Calculated properties

r²SCAN ΔSCF on r²SCAN+rVV10 geometries gives a surface Ti atom (bonded to 5 N, and to C of the adsorbate; 0.1 Å above the adsorbate-free surface's top heavy atom; one of 2 alike) beside the adsorbed product of the step ZnEt* → Zn* + Et* (earlier: ZnEt2 dissociates at its bond to Et) on bare TiN(100) (coverage 0.86 per nm²) (remark: its lab check passed, but had no case like this; the product may have lower forms) a core-level Ti 2p3/2 binding-energy shift (relative to the substrate's own line) of 0.40 eV, an initial-state part of the Ti 2p3/2 shift (relative to the substrate's own line) of 0.32 eV and a final-state (screening) part of the Ti 2p3/2 shift (relative to the substrate's own line) of 0.08 eV.